At the r²SCAN level, a Zn dopant on a Cu site in HgCuF$_5$ (C2/m) (1 in 4) (remark: doubtful: the moment doesn't fit the electron count, so bands are partly filled on this k-mesh) shows a net spin moment of the cell of 1.695 μB and a largest spin moment on one atom of 1.104 μB.

According to GGA-PBEsol, a neutral Ta vacancy in SrTaNO2 (P4mm) (30-atom cell) (remark: doubtful) has a net spin moment of the cell of 5 μB and a largest spin moment on one atom of 2.203 μB.

According to HSE, a Hf dopant on a Zr site in ZrTi$_2$CrN$_4$ (P4/mmm) (1 in 4) has a net spin moment of the cell of 8.066 μB and a largest spin moment on one atom of 2.646 μB.

According to HSE, Cl substituting for O in Mg2VO4 (Fd-3m) (12.5% Cl) has a net spin moment of the cell of 3 μB and a largest spin moment on one atom of 1.810 μB.

At the r²SCAN level, a neutral vacancy on the vanadium sublattice in VTiO$_3$ (R32) (40-atom cell) (remark: doubtful: the moment doesn't fit the electron count, so bands are partly filled on this k-mesh) shows a net spin moment of the cell of 2.394 μB and a largest spin moment on one atom of 1.795 μB.

At the r²SCAN level, a Sb dopant on a Cu site in delafossite CuYO$_2$ (R-3m) (1 in 7) shows a net spin moment of the cell of 2 μB.

According to HSE, neutral antisite Ni on the Pt sublattice in Ni$_2$PtCo (I-4m2) (32-atom cell) has a net spin moment of the cell of 35.67 μB and a largest spin moment on one atom of 2.367 μB.

At the LDA level, a Br dopant on a Se site (site 4 of 4) in Zr$_3$S$_2$Se$_4$ (P3m1) (1 in 16) (remark: doubtful) shows a net spin moment of the cell of 0.000 μB and a largest spin moment on one atom of 0.000 μB.

At the HSE level, a Sn dopant on a Sb site (site 4 of 5) in Al$_3$Ga$_3$PSb$_5$ (Pmm2) (1 in 10) (remark: doubtful) shows a net spin moment of the cell of 0.250 μB and a largest spin moment on one atom of 0.056 μB.

According to MS0, a neutral Sr vacancy (6-fold site) in Sr3VSi2O8 (P-3m1) (42-atom cell) has a net spin moment of the cell of 7 μB and a largest spin moment on one atom of 2.603 μB.

At the GAM level, a neutral N interstitial in CaF2 (Pnma) (48-atom cell) shows a net spin moment of the cell of 1 μB and a largest spin moment on one atom of 0.621 μB.

At the r²SCAN level, a neutral vacancy on the N sublattice in Th$_2$NAsO (P3m1) (30-atom cell) shows a net spin moment of the cell of 1.005 μB and a largest spin moment on one atom of 0.070 μB.

According to TASK, neutral antisite C on the Cl sublattice in a sheet of CoC$_4$N$_2$H$_4$Cl$_2$ (26-atom cell) has a net spin moment of the cell of 3 μB and a largest spin moment on one atom of 1.695 μB.

According to r²SCAN, a Cd dopant on a Ga site (4-fold site) in Ga$_4$ZnMgO$_8$ (C2/m) (1 in 8) has a net spin moment of the cell of 1 μB and a largest spin moment on one atom of 0.257 μB.

At the GGA-PBEsol level, a Fe dopant on an Al site in chalcopyrite silver aluminum sulfide (I-42d) (10% Fe) shows a net spin moment of the cell of 5 μB and a largest spin moment on one atom of 3.394 μB.

According to TASK, Ir substituting for Hf in HfGeO4 (I41/a) (1 in 10) has a net spin moment of the cell of 0.996 μB and a largest spin moment on one atom of 0.766 μB.